* rhombohedral CsBiS2 (R3m, #160): WC direction-averaged hole mass m_h (harmonic mean) 1.393 mₑ
* orthorhombic La2Pt3Ag3 (Amm2, #38), +2.4% biaxial strain in the (001) plane: PET-OMat-S (machine-learned potential) mean atomic volume 21.9 Å³ per atom